Q: What does r²SCAN with spin-orbit coupling give for Zr$_{2}$FeNiSb$_{2}$ [I$\bar{4}$2d] (temperature: 600, doping: 21)?
A: The conductivity mass with 10²¹ electrons per cm³ at 600 K is 1.22 mₑ, the peak power factor with electrons at 600 K for 10 fs is 20.9 μW/(cm K²), the peak power factor with electrons at 600 K for 10 fs along the best axis is 26.2 μW/(cm K²), the conductivity mass with 10²¹ holes per cm³ at 600 K is 2.03 mₑ, the peak power factor with holes at 600 K for 10 fs is 60.3 μW/(cm K²) and the peak power factor with holes at 600 K for 10 fs along the best axis is 88.2 μW/(cm K²).